Calculated properties

crystal  space group  case  functional  remark  result
AgZnPO₄  I-4, tetragonal  (001)-plane biaxial strain: +1.6%, cell clamped out of plane  PBEsol+U  -  strain energy 3.728 meV per atom; average of the two in-plane principal stresses (tension taken as positive) 2.572 GPa
Rh₄Bi₄Se₃S  R3, rhombohedral  +1.6% strain along [11-20], no Poisson relaxation  r2SCAN  -  strain energy 3.153 meV per atom; uniaxial stress σ (positive in tension) 2.943 GPa
Mg2NiN2  C2/m  +1.5% biaxial strain in the (001) plane  vdW-DF-cx  doubtful: it relaxed to a cell whose proportions differ from the given one's by over 8%  strain energy 4.020 meV per atom; average of the two in-plane principal stresses (tension taken as positive) 3.565 GPa
Al3B2As5  R3m  +2.4% biaxial strain in the (10-10) plane, other dimensions held  MS0  -  strain energy 15.42 meV per atom; average of the two in-plane principal stresses (tension taken as positive) 5.093 GPa
orthorhombic SiS₂  -  -2.25% strain along [010], no Poisson relaxation  PBEsol+D3(BJ)  doubtful: it relaxed to a cell whose proportions differ from the given one's by over 8%  strain energy 0.903 meV per atom; uniaxial stress σ (positive in tension) -0.448 GPa
Cd₂HgSe₃  Cc, monoclinic  ε_biax = -1.5% in the (001) plane  MACE-MPA-0 (machine-learned potential)  -  strain energy 3.011 meV per atom; average of the two in-plane principal stresses (tension taken as positive) -1.064 GPa
InAlPAs  Pmm2, orthorhombic  +0.75% [001] uniaxial strain  rMS-RPBEl  -  strain energy 0.294 meV per atom; uniaxial stress σ (positive in tension) 0.490 GPa
fergusonite LaNbO₄  C2/c, monoclinic  +0.8% [001] uniaxial strain  r2SCAN  -  strain energy 0.131 meV per atom; uniaxial stress σ (positive in tension) 0.391 GPa
SnSi₇  R3, rhombohedral  ε_biax = +4.5% in the (0001) plane  MACE-MPA-0 (machine-learned potential)  -  strain energy 30.25 meV per atom; average of the two in-plane principal stresses (tension taken as positive) 5.096 GPa
Pd  Fm-3m  -0.8% biaxial strain in the (110) plane  GFN1-xTB (tight binding)  -  strain energy 0.257 meV per atom; average of the two in-plane principal stresses (tension taken as positive) -0.671 GPa
Sn₃GeO₈  P-4m2, tetragonal  ε_biax = -2% in the (110) plane  PBEsol  -  strain energy 6.235 meV per atom; average of the two in-plane principal stresses (tension taken as positive) -3.879 GPa
WO₃  Pbcm, orthorhombic  +1.5% [100] uniaxial strain  r2SCAN+SOC  -  strain energy 1.256 meV per atom; uniaxial stress σ (positive in tension) 1.746 GPa
YScIn₂N₄  P4/mmm, tetragonal  ε_biax = +1.2% in the (001) plane  rSCAN  -  strain energy 3.737 meV per atom; average of the two in-plane principal stresses (tension taken as positive) 3.882 GPa
MgLa₂SiO₆  I4/m, tetragonal  ε_biax = -2.4% in the (001) plane  MACE-MPA-0 (machine-learned potential)  -  strain energy 14.50 meV per atom; average of the two in-plane principal stresses (tension taken as positive) -8.959 GPa
Mg₄Se₃Te  Cm, monoclinic  -1% [010] uniaxial strain  r2SCAN  -  strain energy 0.404 meV per atom; uniaxial stress σ (positive in tension) -0.464 GPa
In₅GaAs₂Sb₄  C2, monoclinic  (001)-plane biaxial strain: +4.5%, cell clamped out of plane  SOGGA  -  strain energy 39.97 meV per atom; average of the two in-plane principal stresses (tension taken as positive) 4.183 GPa
Au  Fm-3m  +3% uniaxial strain along [001]  EAM (force field)  -  strain energy 3.131 meV per atom; uniaxial stress σ (positive in tension) 2.353 GPa
Al₄NSb₃  I-42m, tetragonal  +4.5% [110] uniaxial strain  r2SCAN-L  -  strain energy 13.28 meV per atom; uniaxial stress σ (positive in tension) 4.076 GPa
In₅NP₃As  Imm2, orthorhombic  -3% [100] uniaxial strain  PBEsol  -  strain energy 6.158 meV per atom; uniaxial stress σ (positive in tension) -2.802 GPa
delafossite LaCuO2  R-3m  +2.4% biaxial strain in the (0001) plane  r2SCAN  -  strain energy 10.75 meV per atom; average of the two in-plane principal stresses (tension taken as positive) 3.863 GPa
K2NiF4-type Ba₂SnO₄  -  under +4.5% shear between [001] and [100]  MS1  -  strain energy 4.884 meV per atom; shear stress component 2.016 GPa
RbBrF₂  P6₃/mmc, hexagonal  ε_biax = +2% in the (0001) plane  AM05  -  strain energy 1.341 meV per atom; average of the two in-plane principal stresses (tension taken as positive) 0.368 GPa
Ba2Zn2AsSbF2  P4mm  -1.5% uniaxial strain along [100]  GAM  -  strain energy 1.370 meV per atom; uniaxial stress σ (positive in tension) -1.139 GPa
La₂Zn₂PSbO₂  P4mm, tetragonal  +3% strain along [100], no Poisson relaxation  LDA  -  strain energy 8.164 meV per atom; uniaxial stress σ (positive in tension) 4.453 GPa
Zn₂CdHgS₃Se  Amm2, orthorhombic  ε_biax = +1.5% in the (100) plane  r2SCAN  -  strain energy 3.649 meV per atom; average of the two in-plane principal stresses (tension taken as positive) 1.668 GPa
stannite Cu2ZnSiTe4  I-42m  +2.4% biaxial strain in the (100) plane, other dimensions held  r2SCAN  -  strain energy 11.25 meV per atom; average of the two in-plane principal stresses (tension taken as positive) 2.674 GPa
Sc2S3  C2/m  -2.25% uniaxial strain along [010]  WC  -  strain energy 4.099 meV per atom; uniaxial stress σ (positive in tension) -2.687 GPa
CaAl2O4  P21/m  -1.6% biaxial strain in the (001) plane  SevenNet-0 (machine-learned potential)  -  strain energy 5.976 meV per atom; average of the two in-plane principal stresses (tension taken as positive) -5.709 GPa
GaAl2P2As  P3m1  +2% uniaxial strain along [11-20], other dimensions held  rSCAN  -  strain energy 4.119 meV per atom; uniaxial stress σ (positive in tension) 3.092 GPa
CaMg₂Bi₂  P-3m1, trigonal  ε_biax = -0.75% in the (0001) plane  LDA  -  strain energy 0.984 meV per atom; average of the two in-plane principal stresses (tension taken as positive) -0.750 GPa
HfSn₃S₃Se₅  P3m1, trigonal  +1% [11-20] uniaxial strain  LDA  -  strain energy 0.749 meV per atom; uniaxial stress σ (positive in tension) 1.058 GPa
MgZnTe₂  P-4m2, tetragonal  +2.4% strain along [001], no Poisson relaxation  PET-MAD-S 1.6 (machine-learned potential)  -  strain energy 3.293 meV per atom; uniaxial stress σ (positive in tension) 1.398 GPa